{"compound": "Ba3AlTe4Br", "space_group": "I4/mcm", "method": "r2SCAN+rVV10", "B0 [GPa]": 33}
{"compound": "tetragonal AgCu2TaTe2S2", "space_group": "I-4m2, No. 119", "method": "r2SCAN", "mass density [g/cm3]": 5.89, "formation energy with respect to competing phases [meV/atom]": 36, "cohesive energy [eV/atom]": 4.13}
{"compound": "(016) monoclinic IrPt3Pb4 surface", "space_group": "P21/m, No. 11", "method": "r2SCAN", "specific surface energy [J/m²]": 0.9}
{"compound": "PdGe4O4", "space_group": "F-43m", "method": "r2SCAN+rVV10", "calculated energy band gap [eV]": 2.8}
{"compound": "monoclinic Hf16Nb17Ge15", "space_group": "Cm, No. 8", "method": "r2SCAN", "atomic volume [Å3/atom]": 18}
{"compound": "monoclinic Dy3Pt7Ge4", "space_group": "C2/m, No. 12", "method": "r2SCAN", "degree of elongation of the equilibrium particle shape": 1.05, "flatness of the minimum-surface-energy crystal shape": 1.09, "percentage of total facet area from the dominant form in the equilibrium morphology [%]": 28, "weighted surface energy γ̄ (Wulff shape) [J/m²]": 1.23, "formation energy at a particle size of 5 nm [eV/atom]": -0.847, "Wulff crystal sphericity": 0.93}
{"compound": "triclinic Ca3Zn3Al10Te20", "space_group": "P1, No. 1", "method": "r2SCAN", "atomic volume [Å3/atom]": 32}
{"compound": "rhombohedral Al3RuO6", "space_group": "R32, No. 155", "method": "HSE06", "calculated direct band gap [eV]": 2.36, "calculated electronic band gap Eg with SOC included [eV]": 2.29}
{"compound": "triclinic Sr5Sc12TeSe24", "space_group": "P1, No. 1", "method": "HSEsol", "calculated energy band gap [eV]": 1.4}
{"compound": "orthorhombic Y2S3", "space_group": "Fddd, No. 70", "experimental value": "Y2S3 (monoclinic, P21/m): band gap 2.58 eV", "method": "HSE06", "calculated energy band gap [eV]": 2.7}
{"compound": "PbO2", "space_group": "P-3m1", "experimental value": "PbO2 (β, P42/mnm): optical gap 1.7 eV", "method": "HSE06", "calculated energy band gap [eV]": 1.6}
{"compound": "tetragonal SnTe", "space_group": "I4/m, No. 87", "experimental value": "SnTe (rock salt): band gap 0.18 eV (300 K, direct)", "method": "r2SCAN+rVV10", "calculated energy band gap [eV]": 0.1}
{"compound": "orthorhombic Fe2TaN3", "space_group": "Cmc21, No. 36", "method": "r2SCAN", "atomic volume [Å3/atom]": 12}
{"compound": "TaTe2", "space_group": "P-62c", "system": "(0001) surface", "method": "r2SCAN+rVV10", "specific surface energy [J/m²]": 0.1}
{"compound": "tetragonal Ta4P", "space_group": "I422, No. 97", "method": "r2SCAN", "calculated energy band gap [eV]": 0.0}
{"compound": "hexagonal MnPdGe", "space_group": "P-62m, No. 189", "method": "r2SCAN", "formation energy per atom [eV/atom]": -0.4}
{"compound": "hexagonal TiMoN2", "space_group": "P63/mmc, No. 194", "method": "r2SCAN", "mass density [g/cm3]": 7.33, "cohesive energy [eV/atom]": 6.01, "N(EF) [per eV per atom]": 0.689}
{"compound": "(110) orthorhombic Mo2C surface", "space_group": "Pnnm, No. 58", "method": "r2SCAN", "specific surface energy [J/m²]": 2.9}
{"compound": "hexagonal Sc5Ir3", "space_group": "P63/mcm, No. 193", "method": "PBEsol", "atomic volume [Å3/atom]": 19}
{"compound": "orthorhombic ZnBeS2", "space_group": "Pmc21, No. 26", "system": "P-for-S substitution (P_S)", "method": "r2SCAN+rVV10, against HSE06's band edges", "acceptor ionization energy ΔEA from the valence band edge [eV]": 1.38, "depth of the deepest CTL from the closest band edge [eV]": 1.38, "acceptor PL peak energy [eV]": 2.67, "classical barrier for nonradiative carrier capture [eV]": 5.01}
{"compound": "cubic Rh2As", "space_group": "Fm-3m, No. 225", "method": "r2SCAN+rVV10", "formation energy per atom [eV/atom]": -0.5}
{"compound": "tetragonal Ba4SrO(O2)4", "space_group": "I4/mmm, No. 139", "method": "r2SCAN", "mass density [g/cm3]": 5.51, "cohesive energy [eV/atom]": 4.72}
{"compound": "Sr7Ta2O12", "space_group": "R32", "system": "(01-12) surface", "method": "r2SCAN", "remark": "on (01−12), C next to Sr, H to O", "final-state energy for CH4 dissociation onto adjacent sites (r2SCAN) [eV]": 0.00}
{"compound": "tetragonal LiLa2CuO2Se2", "space_group": "P-4m2, No. 115", "method": "HSE06", "calculated energy band gap [eV]": 3.1}
{"compound": "hexagonal CsLaS2", "space_group": "P63/mmc, No. 194", "method": "r2SCAN+rVV10", "net magnetic moment μ [μB per atom]": 0.0}
{"compound": "Li2PaBr6", "space_group": "P-31m", "method": "r2SCAN+rVV10", "mass density [g/cm3]": 4.77, "formation energy with respect to competing phases [meV/atom]": 22, "cohesive energy [eV/atom]": 3.81}
{"compound": "orthorhombic Te", "space_group": "Pnnm, No. 58", "experimental value": "Te (amorphous): formation enthalpy 2.7 kcal/mol, or 0.117 eV/atom (298 K)", "method": "r2SCAN+rVV10", "formation energy per atom [eV/atom]": 0.1}
{"compound": "Ag", "experimental value": "mean surface energy 1.1 J/m² (solid-vapour, at the melting point)", "method": "r2SCAN+rVV10", "degree of elongation of the equilibrium particle shape": 1, "flatness of the minimum-surface-energy crystal shape": 1, "percentage of total facet area from the dominant form in the equilibrium morphology [%]": 46, "weighted surface energy γ̄ (Wulff shape) [J/m²]": 1.26, "formation energy at a particle size of 5 nm [eV/atom]": 0.169, "Wulff crystal sphericity": 0.96}
{"compound": "Ca12Sb3(BO3)4As", "space_group": "P63/mmc", "method": "r2SCAN", "shear modulus G [GPa]": 46, "E-modulus [GPa]": 113}
{"compound": "cubic Mo5O12", "space_group": "Ia-3d, No. 230", "method": "r2SCAN+U", "calculated direct band gap [eV]": 2.50}
{"compound": "tetragonal Mg2SiSb2Te", "space_group": "I-4m2, No. 119", "method": "r2SCAN+rVV10", "B0 [GPa]": 45}
{"compound": "orthorhombic TiV5W3Ag", "space_group": "Cmme, No. 67", "method": "r2SCAN", "atomic volume [Å3/atom]": 15}